When an O atom (bonded to 1 In and 2 Ga; 3.28 Å from the defect) at an O vacancy holding one H (charge -1; as H on metal; the missing O was bonded to 2 Ga and 1 Zn; nearest metals Zn at 1.6 Å, Ga at 1.7 Å, Ga at 1.9 Å, Ga at 3.2 Å and Ga at 3.2 Å) in non-crystalline In–Ga–Zn oxide with [In]:[Ga]:[Zn] = 1:4:1 is calculated with r2SCAN (remark: not checked against measurements; a learned potential made the glass; metals trap two of the electrons, and in HSE06 such forms are almost never as stable as charge +1; without the cell's charged background, about 0.2 eV higher per unit of positive charge; with the core hole its sign may differ), the initial-state O 1s core-level binding energy shift relative to the O average in the defect-free film is -0.67 eV and the initial-state O 1s core-level binding energy shift relative to the same atom in the defect-free structure is -0.02 eV.
We ran r2SCAN on an O atom (bonded to 1 Ga and 3 Zn; 2.68 Å from the defect) at an O vacancy holding two H (charge 0; as two H on metals; the missing O was bonded to 2 Ga and 2 Zn; nearest metals Zn at 1.7 Å, Ga at 2.0 Å, Ga at 2.2 Å, Zn at 2.4 Å and Zn at 3.5 Å) in amorphous Ga-Zn oxide (Ga:Zn = 2:1) (remark: not checked against measurements; a learned potential made the glass; with the core hole its sign may differ) and found that its initial-state O 1s core-level binding energy shift relative to the O average in the defect-free film is 0.11 eV and its initial-state O 1s core-level binding energy shift relative to the same atom in the defect-free structure is 0.13 eV.
When an O atom (bonded to 1 In and 2 Ga; 2.57 Å from the defect) at an O vacancy holding one H (charge -1; as H on metal; the missing O was bonded to 2 In and 2 Ga; nearest metals Ga at 1.9 Å, In at 2.1 Å, In at 2.2 Å, Ga at 2.3 Å and Ga at 3.6 Å) in amorphous ternary oxide containing indium and gallium in a mole ratio of 1 to 1 is calculated with r2SCAN (remark: not checked against measurements; a learned potential made the glass; metals trap two of the electrons, and in HSE06 such forms are almost never as stable as charge +1; without the cell's charged background, about 0.2 eV higher per unit of positive charge; with the core hole its sign may differ), the initial-state O 1s core-level binding energy shift relative to the O average in the defect-free film is -0.24 eV and the initial-state O 1s core-level binding energy shift relative to the same atom in the defect-free structure is -0.35 eV.
When an O atom (bonded to 3 Ga and 1 Zn; to 3 Ga without the defect; 2.86 Å from the defect) at an O vacancy holding two H (charge 0; as two H on metals; the missing O was bonded to 3 Ga; nearest metals Ga at 1.9 Å, Ga at 2.1 Å, Ga at 2.6 Å, Ga at 3.0 Å and Ga at 3.4 Å) in amorphous ternary oxide containing gallium and zinc in a mole ratio of 5 to 1 is calculated with r2SCAN (remark: not checked against measurements; a learned potential made the glass; with the core hole its sign may differ), the initial-state O 1s core-level binding energy shift relative to the O average in the defect-free film is -0.03 eV and the initial-state O 1s core-level binding energy shift relative to the same atom in the defect-free structure is 0.06 eV.
We ran r2SCAN on an O atom (bonded to 4 In; 2.69 Å from the defect) at an O vacancy holding one H (charge +1; as H on metal; the missing O was bonded to 4 In; nearest metals In at 2.0 Å, In at 2.1 Å, In at 2.2 Å, In at 2.9 Å and In at 3.5 Å) in amorphous In2O3 (remark: not checked against measurements; a learned potential made the glass; without the cell's charged background, about 0.2 eV higher per unit of positive charge; with the core hole its sign may differ) and found that its initial-state O 1s core-level binding energy shift relative to the O average in the defect-free film is 0.39 eV and its initial-state O 1s core-level binding energy shift relative to the same atom in the defect-free structure is 0.24 eV.
When an O atom (bonded to 1 In and 3 Zn; 3.81 Å from the defect) at interstitial H (charge -1; as H on metal; nearest metals Zn at 1.9 Å, In at 1.9 Å, Zn at 2.2 Å, Zn at 2.5 Å and Zn at 3.2 Å) in non-crystalline In–Ga–Zn oxide with [In]:[Ga]:[Zn] = 1:1:4 is calculated with r2SCAN (remark: not checked against measurements; a learned potential made the glass; usually not the lowest form at this charge; includes a lasting rearrangement of the glass; without the cell's charged background, about 0.2 eV higher per unit of positive charge; with the core hole its sign may differ), the initial-state O 1s core-level binding energy shift relative to the O average in the defect-free film is -0.08 eV and the initial-state O 1s core-level binding energy shift relative to the same atom in the defect-free structure is -0.33 eV.
When an O atom (bonded to 2 Ga and 2 Zn; 3.76 Å from the defect) at an O vacancy with one H 2.4 Å away (charge -1; as H on metal; the missing O was bonded to 3 In and 1 Ga; the metals nearest to the vacant site are Ga at 1.4 Å, In at 1.9 Å, In at 2.1 Å, In at 2.5 Å and Ga at 3.4 Å) in amorphous InGaZnO4 is calculated with r2SCAN (remark: not checked against measurements; a learned potential made the glass; it may ionize in a larger cell; metals trap two of the electrons, and in HSE06 such forms are almost never as stable as charge +1; without the cell's charged background, about 0.2 eV higher per unit of positive charge; with the core hole its sign may differ), the initial-state O 1s core-level binding energy shift relative to the O average in the defect-free film is -0.07 eV and the initial-state O 1s core-level binding energy shift relative to the same atom in the defect-free structure is 0.09 eV.
We ran r2SCAN on an O atom (bonded to 3 In and 1 Ga; 3.72 Å from the defect) at an O vacancy holding two H (charge +2; as one H on metal and a hydroxyl; the missing O was bonded to 1 In and 2 Zn; nearest metals Zn at 1.9 Å, Zn at 2.0 Å, In at 2.1 Å, In at 3.3 Å and Ga at 3.4 Å) in non-crystalline In–Ga–Zn oxide with [In]:[Ga]:[Zn] = 3:1:2 (remark: not checked against measurements; a learned potential made the glass; without the cell's charged background, about 0.2 eV higher per unit of positive charge; with the core hole its sign may differ) and found that its initial-state O 1s core-level binding energy shift relative to the O average in the defect-free film is 0.97 eV and its initial-state O 1s core-level binding energy shift relative to the same atom in the defect-free structure is 0.10 eV.
When an O atom (bonded to 4 Zn; 2.97 Å from the defect) at an O vacancy (charge +2; the missing O was bonded to 4 Zn; nearest metals Zn at 1.9 Å, Zn at 2.2 Å, Zn at 2.5 Å, Zn at 2.5 Å and Zn at 3.3 Å) in amorphous ternary oxide containing indium and zinc in a mole ratio of 1 to 5 is calculated with r2SCAN (remark: not checked against measurements; a learned potential made the glass; without the cell's charged background, about 0.2 eV higher per unit of positive charge; with the core hole its sign may differ), the initial-state O 1s core-level binding energy shift relative to the O average in the defect-free film is 0.88 eV and the initial-state O 1s core-level binding energy shift relative to the same atom in the defect-free structure is 0.21 eV.
When an O atom (bonded to 2 In and 1 Ga; to 2 In, 1 Ga and 1 Zn without the defect; 2.51 Å from the defect) at an O vacancy (charge +2; the missing O was bonded to 4 In; nearest metals In at 2.3 Å, In at 2.5 Å, In at 2.6 Å, Zn at 3.2 Å and In at 3.4 Å) in non-crystalline In–Ga–Zn oxide with [In]:[Ga]:[Zn] = 4:2:3 is calculated with r2SCAN (remark: not checked against measurements; a learned potential made the glass; without the cell's charged background, about 0.2 eV higher per unit of positive charge; with the core hole its sign may differ), the initial-state O 1s core-level binding energy shift relative to the O average in the defect-free film is 0.11 eV and the initial-state O 1s core-level binding energy shift relative to the same atom in the defect-free structure is -0.11 eV.
When an O atom (bonded to 1 In and 3 Ga; to 1 In and 2 Ga without the defect; 2.59 Å from the defect) at an O vacancy with one H 3.9 Å away (charge -1; as H on metal; the missing O was bonded to 1 In and 2 Ga; the metals nearest to the vacant site are In at 1.4 Å, Ga at 1.7 Å, Zn at 2.2 Å, Ga at 2.8 Å and Zn at 3.6 Å) in non-crystalline In–Ga–Zn oxide with [In]:[Ga]:[Zn] = 1:2:1 is calculated with r2SCAN (remark: not checked against measurements; a learned potential made the glass; metals trap two of the electrons, and in HSE06 such forms are almost never as stable as charge +1; without the cell's charged background, about 0.2 eV higher per unit of positive charge; with the core hole its sign may differ), the initial-state O 1s core-level binding energy shift relative to the O average in the defect-free film is -0.26 eV and the initial-state O 1s core-level binding energy shift relative to the same atom in the defect-free structure is 0.22 eV.
We ran r2SCAN on an O atom (bonded to 4 In; 3.64 Å from the defect) at interstitial H (charge -1; as a hydroxyl; nearest metals In at 2.4 Å, In at 2.7 Å, In at 2.8 Å, Ga at 2.9 Å and In at 3.4 Å) in amorphous In-Ga-Zn oxide (In:Ga:Zn = 10:1:1) (remark: not checked against measurements; a learned potential made the glass; the structure isn't a minimum in HSE06; it may ionize in a larger cell; metals trap two of the electrons, and in HSE06 such forms are almost never as stable as charge +1; includes a lasting rearrangement of the glass; without the cell's charged background, about 0.2 eV higher per unit of positive charge; with the core hole its sign may differ) and found that its initial-state O 1s core-level binding energy shift relative to the O average in the defect-free film is 0.38 eV and its initial-state O 1s core-level binding energy shift relative to the same atom in the defect-free structure is 0.13 eV.